First-principles data

reaction ReBr5(g) + e⁻ → ReBr4⁺(g) + Br(g) + 2e⁻ by PBE0-D3(BJ)//ωB97X-D3(BJ) (remark: not checked against measurements) -> Eth (thermochemical, 0 K) 9.88 eV